When the (Ti_Hf–Zr_Hf) defect complex in orthorhombic HfO2 (Pca2_1) (charge +1, spin 1/2, about C1 symmetry, nucleus: Zr with 7 O at 2.01 to 2.51 Å, part of the defect, 4.68 Å from the atom with the most spin) is calculated with PBEsol on HSE06 geometries (remark: hardly checked against measurements for such a metal; a lower, rearranged state exists; the electron may be partly the host's own; the isotropic part lacks core polarization), the axial hyperfine parameter b of ⁹¹Zr (defined by A∥ = a + 2b) is -1.31 MHz. We ran hybrid DFT (HSE06) on Pb on Zr's site in monoclinic ZrO2 (P21/c) (charge -1, spin 1/2, about C1 symmetry, nucleus: Zr with 7 O at 2.00 to 2.28 Å, 3.95 Å from the atom with the most spin) (remark: this charge is never the stable one; the isotropic part lacks core polarization) and found that its axial hyperfine parameter b of ⁹¹Zr (defined by A∥ = a + 2b) is -1.08 MHz.